Simulation summary

Formula & Symmetry & Functional & Result \\
\hline
tetragonal Mg$_6$N$_2$PSb & I$\bar{4}$2m & r2SCAN & computed band gap 1.70 eV \\
NaCu2S2 & P-3m1 & r2SCAN+rVV10 & formation energy per atom -0.65 eV per atom \\
tetragonal intermetallic Li$_2$PdAu & I$\bar{4}$m2 & r2SCAN & V/N 14.7 Å3/atom \\
hexagonal intermetallic NaHgPb & P$\bar{6}$m2 & r2SCAN & theoretical density 8.67 g/cc; cohesive energy of the solid 1.65 eV per atom; DOS at the Fermi level 0.377 per eV per atom \\